{"formula": "hexagonal Nb₃CN₂", "sg": "P-6m2, #187", "case": "phosphorus replacing carbon, 1 of 4 replaced", "xc": "GGA-PBE", "remark": "doubtful: it includes the strain energy of another functional's geometry", "substitutional energy [eV]": 0.5}
{"formula": "monoclinic hafnium titanium silicide HfTi₃Si₄", "sg": "Pm, #6", "case": "tantalum replacing hafnium, 1 of 4 replaced", "xc": "PET-OMat-S (machine-learned potential)", "substitutional energy [eV]": 0.6}
{"formula": "rhombohedral indium gallium sulfide InGaS₂", "sg": "R3m, #160", "case": "tin replacing gallium, 1 of 7 replaced", "xc": "DFT-LDA", "remark": "doubtful: it includes the strain energy of another functional's geometry", "substitutional energy [eV]": 1.4}
{"formula": "trigonal copper indium gallium oxide Cu₂InGaO₄", "sg": "P-3m1, #164", "case": "tin replacing gallium, 1 of 4 replaced", "xc": "PET-OMAD-S+D3(BJ) (machine-learned potential)", "substitutional energy [eV]": 1.1}
{"formula": "orthorhombic tin silicide Sn₃Si₅", "sg": "Amm2, #38", "case": "gallium replacing tin (site 2 of 3), 1 of 12 replaced", "xc": "MACE-MPA-0 (machine-learned potential)", "substitutional energy [eV]": -0.4}
{"formula": "hP12-WB₂", "sg": "P6₃/mmc, #194", "case": "phosphorus replacing boron (site 1 of 3), 1 of 32 replaced", "xc": "PET-OMat-S (machine-learned potential)", "substitutional energy [eV]": 1.6}
{"formula": "orthorhombic hafnium tin oxide HfSn₃O₈", "sg": "Pmmm, #47", "case": "gallium replacing tin (site 2 of 3), 1 of 6 replaced", "xc": "DFT-LDA", "remark": "doubtful: it includes the strain energy of another functional's geometry", "substitutional energy [eV]": 1.9}
{"formula": "Y2PtNiBi2", "sg": "R3m", "case": "Co substituting for Ni, 1 in 4", "xc": "GGA-PBE", "substitutional energy [eV]": 0.8}
{"formula": "trigonal hafnium zirconium titanium selenide HfZrTiSe₆", "sg": "P3m1, #156", "case": "antimony replacing zirconium, 1 of 4 replaced", "xc": "PET-OMAD-S (machine-learned potential)", "remark": "doubtful: it includes the strain energy of another functional's geometry", "substitutional energy [eV]": 4.0}
{"formula": "hexagonal LaYAuCuO₄", "sg": "P-6m2, #187", "case": "silver replacing copper, 1 of 6 replaced", "xc": "GGA-PBEsol", "substitutional energy [eV]": 0.6}
{"formula": "α-Si₃N₄", "case": "sulfur replacing nitrogen (site 4 of 4), 1 of 16 replaced", "xc": "GGA-PBE", "remark": "doubtful: it includes the strain energy of another functional's geometry", "substitutional energy [eV]": 4.8}
{"formula": "rhombohedral SbI₃", "sg": "R-3, #148", "case": "arsenic replacing antimony, 1 of 8 replaced", "xc": "PET-MAD-S 1.6+D3(BJ) (machine-learned potential)", "substitutional energy [eV]": 0.7}
{"formula": "rhombohedral Mg₂GeSiO₆", "sg": "R3, #146", "case": "aluminum replacing silicon, 1 of 4 replaced", "xc": "r²SCAN", "remark": "doubtful", "substitutional energy [eV]": 2.0}
{"formula": "monoclinic indium gallium arsenide In₂Ga₃As₅", "sg": "Cm, #8", "case": "cadmium replacing indium (site 2 of 2), 1 of 6 replaced", "xc": "r²SCAN+rVV10", "substitutional energy [eV]": 0.9}
{"formula": "Cu2ZnSnS4", "sg": "I-4", "case": "Ga substituting for Sn, 1 in 4", "xc": "PET-OMat-S (machine-learned potential)", "substitutional energy [eV]": -0.8}
{"formula": "trigonal W-Mo-Al compound WMoAl₁₀", "sg": "P312, #149", "case": "iron replacing aluminum (site 5 of 5), 1 of 40 replaced", "xc": "r²SCAN", "remark": "doubtful: it includes the strain energy of another functional's geometry", "substitutional energy [eV]": 0.7}
{"formula": "tetragonal barium iridium oxide Ba₂IrO₄", "sg": "I4/mmm, #139", "case": "nitrogen replacing oxygen (next to 1 Ir), 1 of 20 replaced", "xc": "r²SCAN", "substitutional energy [eV]": 4.2}
{"formula": "cubic Na-Cu compound NaCu₂", "sg": "Fd-3m, #227", "case": "cadmium replacing copper, 1 of 16 replaced", "xc": "r²SCAN", "substitutional energy [eV]": -0.2}
{"formula": "monoclinic HfO2", "sg": "P21/c", "case": "La substituting for Hf, 1 in 8", "xc": "PET-OMat-S (machine-learned potential)", "substitutional energy [eV]": 3.5}
{"formula": "wurtzite MgTe", "sg": "P63mc", "case": "Br substituting for Te, under -0.5% of biaxial strain in the (0001) plane, 1 in 18", "xc": "GGA-PBE", "substitutional energy [eV]": 0.9}
{"formula": "trigonal strontium magnesium arsenide SrMg₂As₂", "sg": "P-3m1, #164", "case": "lithium replacing magnesium, -3% biaxial strain in the (0001) plane (indexed on the ordered cell), 1 in 12", "xc": "GGA-PBEsol", "remark": "doubtful: it includes the strain energy of another functional's geometry", "substitutional energy [eV]": 0.7}
{"formula": "Cd3HgS4", "sg": "Amm2", "case": "Ag substituting for Hg, 1 in 4", "xc": "GGA-PBEsol", "substitutional energy [eV]": 1.0}
{"formula": "A-type Lu₂O₃", "case": "lead replacing lutetium, -1.5% biaxial strain in the (0001) plane, 1/12 doping", "xc": "GGA-PBEsol", "substitutional energy [eV]": 7.3}
{"formula": "sulvanite Cu3NbS4", "sg": "P-43m", "case": "Ti substituting for Nb, 1 in 4", "xc": "GGA-PBEsol", "substitutional energy [eV]": -0.2}